Calculated properties

formula, space group, method, density of states within about 0.2 eV of the Fermi level [states/eV per atom]
NbWS₂Se₂, "Cm, no. 8", r2SCAN+rVV10, 0.458